Computed values

At the r2SCAN+rVV10 level, HfZrSeS5 in #6 shows a bulk modulus of 42 GPa. According to r²SCAN, AgPdF6 in #2 has a bulk modulus of 37 GPa. At the r²SCAN level, ScZrRu in #63 shows a bulk modulus of 113 GPa. At the r²SCAN level, Ti3GaC in #65 shows a bulk modulus of 148 GPa. At the r²SCAN level, YMgSn2 in #121 shows a bulk modulus of 63 GPa. According to r2SCAN+rVV10, BaLaAgS3 in #62 has a bulk modulus of 49 GPa. According to r²SCAN, TiFe2Pt8 in #12 has a bulk modulus of 236 GPa. According to r2SCAN+U, MnFe2(PO4)3 in #15 has a bulk modulus of 117 GPa. At the r²SCAN level, ZnInAlS4 in I-4 shows a bulk modulus of 45 GPa. According to r²SCAN, Sr2Rh5B4 in Fmmm has a bulk modulus of 162 GPa. According to r²SCAN, ZrRhGe in #62 has a bulk modulus of 178 GPa. According to r²SCAN, Y6MgZn5 in Immm has a bulk modulus of 61 GPa. According to r²SCAN, SrGaGeH in P3m1 has a bulk modulus of 53 GPa. According to r²SCAN, BiTa7O19 in #188 has a bulk modulus of 200 GPa. According to r²SCAN, BaLaAg2 in #123 has a bulk modulus of 36 GPa. At the r2SCAN+U level, SrFeP2O7 in #14 shows a bulk modulus of 70 GPa. According to r²SCAN, ThCr2Si2-type ScCo2Si2 has a bulk modulus of 172 GPa. According to r2SCAN+U, Sr3V2O6 in #2 has a bulk modulus of 121 GPa. At the r2SCAN+U+rVV10 level, C2H6MnO6 in #14 shows a bulk modulus of 25 GPa. According to r²SCAN, AgScSnS4 in #74 has a bulk modulus of 71 GPa. According to r²SCAN, BaMgTe2O7 in Ama2 has a bulk modulus of 85 GPa. According to r²SCAN, Cr3Ni2Rh3 in #71 has a bulk modulus of 196 GPa. At the r²SCAN level, Sr5Zr3F22 in #18 shows a bulk modulus of 79 GPa. At the r2SCAN+rVV10 level, β-NaOH·4H2O shows a bulk modulus of 17 GPa.